We ran PBEsol+U on monoclinic HfGe₃O₈ (space group #10) (in the HfTi₃O₈ lattice) and found that its hole conductivity effective mass (directional harmonic mean) is 1.638 m_0.
When monoclinic Y₂TiSiO₇ (space group #8) is calculated with r2SCAN+rVV10 (remark: doubtful), the hole conductivity effective mass (directional harmonic mean) is 3.430 m_0.
We ran revPBE on elpasolite Cs₂NaYCl₆ (at 1.5 GPa) (remark: doubtful) and found that its hole conductivity effective mass (directional harmonic mean) is 1.720 m_0.
We ran r2SCAN+D3(BJ) on monoclinic SnGe₂SiO₈ (space group #12) ((001) plane strained biaxially by -1.5%) and found that its hole conductivity effective mass (directional harmonic mean) is 1.417 m_0.
We ran r2SCAN+D3(BJ) on rhombohedral MgZnSn₂O₆ (space group #146) ((0001) plane strained biaxially by +0.75%) and found that its hole conductivity effective mass (directional harmonic mean) is 2.080 m_0.
When GeSi7 (space group Amm2) (-1% biaxial strain in the (100) plane) is calculated with GGA-PBEsol (remark: doubtful: the gap is so narrow that the bands may be inverted), the hole conductivity effective mass (directional harmonic mean) is 0.213 m_0.
When monoclinic ordered Ge₀.₂Si₀.₈ (space group #12) (+2% strain applied along the [010] axis) is calculated with GFN1-xTB (tight binding), the hole conductivity effective mass (directional harmonic mean) is 0.277 m_0, the E_strain is 3.134 meV atom⁻¹ and the axial stress under uniaxial loading (tensile positive) is 2.212 GPa.
We ran GGA-PBEsol on tetragonal Ga₃PAs₂ (space group #119) and found that its hole conductivity effective mass (directional harmonic mean) is 0.119 m_0.